Calculated properties

InGaZnO4 (R3m) with Nb on 6.25% of the Ga sites (7.7×10²⁰ cm⁻³), crystal with Ga and Zn in separate layers, periodic array of neutral dopants, at the undoped r2SCAN lattice, site symmetry m, no spin-orbit coupling / TASK on r²SCAN geometries (remark: not checked against measurements; another form is close in energy, and other methods may prefer it) / mean energy of the lowest minority-spin Nb d level in the conduction band (above the valence band edge): 4.75 eV / bottom of the lowest minority-spin Nb d level in the conduction band (above the valence band edge): 4.65 eV / top of the lowest minority-spin Nb d level in the conduction band (above the valence band edge): 4.84 eV / filling of the lowest minority-spin Nb d level in the conduction band: 0.0 % / share on Nb of the lowest minority-spin Nb d level in the conduction band: 66 %